First-principles data

a free-standing (001) film of 6 cation layers cut from monoclinic (P21/c) Hf0.5Zr0.5O2, Hf and Zr in alternate planes, 2×1 cell, bare, doped with 1 Si for Hf per 53 Å² cell, dopants in the middle layers
functional: PBEsol on r²SCAN+rVV10 geometries
remark: not checked against measurements
Si solution energy E_sol (α-cristobalite as source, monoclinic HfO2 as by-product): 1.257 eV per Si